DFT results

r2SCAN+SOC run on intermetallic Ti2RuAu (P4/mmm) finished: density of states N(E) averaged over approximately EF ± 0.2 eV = 0.910 states/eV per atom, avg. Fermi velocity vF = 3.229 10⁵ m/s
DFT-PBEsol run on ScRhCoSi2 (scandium rhodium cobalt silicide) (I-4m2), (100)-oriented surface, 3.8 Å thick layer finished: density of states N(E) averaged over approximately EF ± 0.2 eV = 0.875 states/eV per atom